First-principles data

When Ta on In's site in zinc-blende InP (F-43m) (neutral, 2 unpaired electrons, 1e20 defects/cm³) is calculated with r2SCAN + T-matrix and Boltzmann transport (remark: this method missed its lab check; leaves out scattering by the defect's spin or reorientation), the average defect scattering rate of 0.5 THz phonons from the force-constant difference alone is 0.014 ns⁻¹, the average defect scattering rate of 1 THz phonons from the force-constant difference alone is 0.32 ns⁻¹, the average defect scattering rate of 1.5 THz phonons from the force-constant difference alone is 3.9 ns⁻¹, the average defect scattering rate of 2 THz phonons from the force-constant difference alone is 25 ns⁻¹ and the average defect scattering rate of 3 THz phonons from the force-constant difference alone is 34 ns⁻¹.